First-principles data

Na5InF8 in R-3m, rhombohedral, input structure in space group C2/m by HSE06 → reflectance at 589 nm 1.553 %, index of refraction at 589 nm 1.285, extinction coefficient κ (λ = 589 nm) 0.000, index of refraction at 193 nm 1.369, extinction coefficient κ (λ = 193 nm) 0.000
MoS3 in Imma by r²SCAN → reflectance at 589 nm 36.79 %, index of refraction at 589 nm 1.973, extinction coefficient κ (λ = 589 nm) 1.910, index of refraction at 193 nm 1.889, extinction coefficient κ (λ = 193 nm) 1.475
Cu4Ge in P4/nbm, tetragonal by r²SCAN → reflectance at 589 nm 72.69 %, index of refraction at 589 nm 2.453, extinction coefficient κ (λ = 589 nm) 4.899, index of refraction at 193 nm 0.898, extinction coefficient κ (λ = 193 nm) 2.075
TaRu in P4/mmm, +1% biaxial strain in the (100) plane, other dimensions held by WC → reflectance at 589 nm 53.41 %, index of refraction at 589 nm 4.458, extinction coefficient κ (λ = 589 nm) 2.913, index of refraction at 193 nm 1.091, extinction coefficient κ (λ = 193 nm) 3.040
VCr2 in P2_1/m, monoclinic, lattice fixed to that of VMo2 by rMS-RPBEl → reflectance at 589 nm 61.73 %, index of refraction at 589 nm 4.375, extinction coefficient κ (λ = 589 nm) 4.104, index of refraction at 193 nm 0.765, extinction coefficient κ (λ = 193 nm) 2.476
Mo3CrAl2C2 in P3m1, +4.5% shear strain between [1-100] and [11-20] by PBEsol → reflectance at 589 nm 41.82 %, index of refraction at 589 nm 3.225, extinction coefficient κ (λ = 589 nm) 2.079, index of refraction at 193 nm 2.003, extinction coefficient κ (λ = 193 nm) 2.839
Ir4HgGa3 in P4/mmm, tetragonal by r²SCAN → reflectance at 589 nm 46.63 %, index of refraction at 589 nm 2.818, extinction coefficient κ (λ = 589 nm) 2.558, index of refraction at 193 nm 2.474, extinction coefficient κ (λ = 193 nm) 2.052
SbAlPAs in I4_1md, tetragonal by r²SCAN → reflectance at 589 nm 64.79 %, index of refraction at 589 nm 3.505, extinction coefficient κ (λ = 589 nm) 4.419, index of refraction at 193 nm 1.264, extinction coefficient κ (λ = 193 nm) 2.477
IrSeSO8 in Cm by HLE16 → reflectance at 589 nm 13.92 %, index of refraction at 589 nm 2.151, extinction coefficient κ (λ = 589 nm) 0.257, index of refraction at 193 nm 1.708, extinction coefficient κ (λ = 193 nm) 0.825
Ag4SiCSe6 in Pm, monoclinic by OFR2 → reflectance at 589 nm 30.77 %, index of refraction at 589 nm 3.250, extinction coefficient κ (λ = 589 nm) 0.846, index of refraction at 193 nm 1.738, extinction coefficient κ (λ = 193 nm) 1.557
TeO2Br2 in P4/mmm, tetragonal by rMGGAC → reflectance at 589 nm 10.32 %, index of refraction at 589 nm 1.835, extinction coefficient κ (λ = 589 nm) 0.383, index of refraction at 193 nm 1.876, extinction coefficient κ (λ = 193 nm) 0.538
Ag2AuCu5 in Amm2, orthorhombic, at p = 15 GPa by PBEsol → reflectance at 589 nm 72.07 %, extinction coefficient κ (λ = 589 nm) 3.364, extinction coefficient κ (λ = 193 nm) 1.466
K2H4CoS2O10 in P-1, triclinic by r²SCAN → reflectance at 589 nm 5.572 %, index of refraction at 589 nm 1.618, extinction coefficient κ (λ = 589 nm) 0.006, index of refraction at 193 nm 1.795, extinction coefficient κ (λ = 193 nm) 0.047
silver antimony diselenide in P4mm, tetragonal by rev-vdW-DF2 → reflectance at 589 nm 54.73 %, index of refraction at 589 nm 2.165, extinction coefficient κ (λ = 589 nm) 3.019, index of refraction at 193 nm 1.180, extinction coefficient κ (λ = 193 nm) 1.680
Nb5Mn4Ru in P4/mmm, tetragonal by r²SCAN → reflectance at 589 nm 61.91 %, index of refraction at 193 nm 0.852, extinction coefficient κ (λ = 193 nm) 3.021
Ge3Si3C2 in Pmm2, orthorhombic, uniaxially strained by -3.6% along [001], zero transverse strain by PBEsol → reflectance at 589 nm 36.71 %, index of refraction at 589 nm 4.003, extinction coefficient κ (λ = 589 nm) 0.520, index of refraction at 193 nm 1.312, extinction coefficient κ (λ = 193 nm) 2.937
TiSn3SSe7 in Pm, monoclinic, (001)-plane biaxial strain: -2.4%, cell clamped out of plane by r2SCAN+D3(BJ) → reflectance at 589 nm 30.34 %, index of refraction at 589 nm 3.187, extinction coefficient κ (λ = 589 nm) 0.877, index of refraction at 193 nm 1.995, extinction coefficient κ (λ = 193 nm) 2.374
Pt4NiCu5 in P4/mmm, tetragonal, +1% isotropic strain within the (001) plane by r²SCAN → reflectance at 589 nm 63.17 %, index of refraction at 589 nm 2.195, extinction coefficient κ (λ = 589 nm) 3.692, index of refraction at 193 nm 1.330, extinction coefficient κ (λ = 193 nm) 1.626
Ag2AsOF5 in Imm2, +2% biaxial strain in the (001) plane, other dimensions held by DD-RSH-CAM → reflectance at 589 nm 2.738 %, index of refraction at 589 nm 1.397, extinction coefficient κ (λ = 589 nm) 0.000, index of refraction at 193 nm 1.490, extinction coefficient κ (λ = 193 nm) 0.000
HfS5 in Cmcm by r2SCAN+D3(BJ) (remark: doubtful) → reflectance at 589 nm 31.68 %, extinction coefficient κ (λ = 589 nm) 1.430
ScAl2B6 in P6/mmm, hexagonal by LAK → reflectance at 589 nm 41.88 %, index of refraction at 589 nm 2.694, extinction coefficient κ (λ = 589 nm) 2.212, index of refraction at 193 nm 2.412, extinction coefficient κ (λ = 193 nm) 2.554
ScNiAl2 in Cmcm, orthorhombic, +3.6% strain applied along the [100] axis by PBEsol → reflectance at 589 nm 55.25 %, index of refraction at 589 nm 3.004, extinction coefficient κ (λ = 589 nm) 3.289, index of refraction at 193 nm 1.128, extinction coefficient κ (λ = 193 nm) 2.449
TaPt in Pm-3m, cubic by SCAN → reflectance at 589 nm 85.12 %, index of refraction at 589 nm 0.701, extinction coefficient κ (λ = 589 nm) 3.993, index of refraction at 193 nm 2.633, extinction coefficient κ (λ = 193 nm) 2.237
VBSbO in P4/nmm, tetragonal by r²SCAN → reflectance at 589 nm 43.31 %, index of refraction at 589 nm 3.455, extinction coefficient κ (λ = 589 nm) 2.129, index of refraction at 193 nm 1.538, extinction coefficient κ (λ = 193 nm) 1.857